Simulation summary

[vdW-DF-cx] Ba₂Sn₃O₈ [C2/m, monoclinic]: volume = 16.2 Å^3/atom
[GGA-PBEsol] HfS₂ (hafnium disulfide) [C2/m, monoclinic]: formation energy from the elements = -1.54 eV/atom
[MACE-MPA-0 (machine-learned potential)] Al₂Tl₂OSe₃ [P3m1, trigonal] (remark: without LO-TO splitting): top zone-centre optical mode = 344 cm^-1
[GLLB-SC] C₂H₆Zn [P2₁/c, monoclinic], at 1.5 GPa: computed VBM–CBM gap = 6.94 eV
[SevenNet-0 (machine-learned potential)] Zr₄N₂SbS [P6̄m2, hexagonal]: wavenumber of the lowest-lying optical phonon at the Brillouin zone centre (negative if imaginary) = 60.63 cm^-1
[DFT-LDA] AlHf₄N₄ [I4/m, tetragonal]: volume = 11.8 Å^3/atom
[r2SCAN+rVV10] Ge₃S₅Se [Cm, monoclinic] (remark: without LO-TO splitting): top zone-centre optical mode = 387 cm^-1
[TM] Ta₂NbAsSb₂ [Amm2, orthorhombic]: electronic DOS in a window of about ±0.2 eV centered on the Fermi energy = 0.189 states/eV per atom
[GGA-PBEsol] K2HOCl [P21/m], +2% uniaxial strain along [001]: computed minimum direct energy gap = 3.801 eV
[HSE] ordered ScTe₁.₇₅Se₀.₂₅ [Cm, monoclinic]: volume = 26.3 Å^3/atom
[GGA-PBEsol] CaInCrF6 [P312]: magnetic moment per atom = 0.33 μB per atom
[GGA-PBEsol] FrKI2 [R-3m]: volume = 50.4 Å^3/atom